First-principles data

Crystal  Case  Method  Remark  O–Si bond length [Å]  Bond length between surface O and adsorbate Hf [Å]
(101) face of alpha-cristobalite SiO2 carrying 4.9 hydroxyls per square nanometre as single silanols  surface O atom (bonded to Si, and to Hf of the adsorbate; 0.3 Å below the adsorbate-free surface's top heavy atom) beside the adsorbed product of the step O-H* + HfBr4 → O-HfBr3* + HBr, surface coverage 0.61 nm⁻²  r2SCAN+rVV10  the product may have lower forms  1.62  1.92